Simulation summary

orthorhombic In2 Ni2 O5 (Cmc21) by PBE+U → unit-cell edge length a 3.616 Å, cell parameter along the b axis 5.910 Å, length of lattice vector c 22.28 Å